DFT results

B2Zr in P6/mmm, no. 191, Cr diffusing by the vacancy mechanism, substituting for Zr, as a complex with a vacant Zr site; RPBE on r²SCAN geometries; magnetic moment of Cr (in the lowest state): 1.70 μB
NiSi in Pnma, Cr on Ni's site; RPBE on r²SCAN geometries; magnetic moment of Cr: 1.13 μB
NNb2 in P-31m, no. 162, Cr diffusing by the vacancy mechanism, substituting for Nb, as a complex with a vacant Nb site; RPBE on r²SCAN geometries; magnetic moment of Cr (at the transition state): 0 μB